Simulation summary

- AuBi, thin (001)-oriented layer, thickness ≈ 12 Å, Ag substituted for the outermost Au: optB88-vdW D(E) averaged from about 0.2 eV below to about 0.2 eV above EF 0.442 states/eV per atom
- (110) rutile vanadium dioxide surface in P42/mnm, film 9.6 angstroms in thickness: r²SCAN D(E) averaged from about 0.2 eV below to about 0.2 eV above EF 0.363 states/eV per atom, degree of spin polarisation around EF 100 %, maximum local spin moment 1.382 μB
- (010) BaGa2Pd5 surface in Immm, film 10.6 angstroms in thickness: WC (remark: doubtful) D(E) averaged from about 0.2 eV below to about 0.2 eV above EF 0.351 states/eV per atom
- (100) B2IrLaRu surface in I-4m2, film 3.9 angstroms in thickness: LDA D(E) averaged from about 0.2 eV below to about 0.2 eV above EF 0.683 states/eV per atom
- CaPb in P4/mmm, (101) surface, 11.2 Å film: PBEsol (remark: doubtful) D(E) averaged from about 0.2 eV below to about 0.2 eV above EF 0.586 states/eV per atom
- Rh4Al in I4/m, (110) surface, 4.2 Å film: EV93 D(E) averaged from about 0.2 eV below to about 0.2 eV above EF 1.552 states/eV per atom
- (101) Fe4GaTi5 surface in P4/mmm, film 8.6 angstroms in thickness: r²SCAN D(E) averaged from about 0.2 eV below to about 0.2 eV above EF 0.691 states/eV per atom
- (100) CoSiSr surface in P4/nmm, film 7.7 angstroms in thickness: HSEsol D(E) averaged from about 0.2 eV below to about 0.2 eV above EF 0.680 states/eV per atom